Calculated properties

At the rVV10 level, tetragonal InRh$_{2}$YGe in P4/nmm, #129 (remark: doubtful: it includes the strain energy of another functional's geometry) shows a ΔH$_{f}$ of -0.70 eV/atom.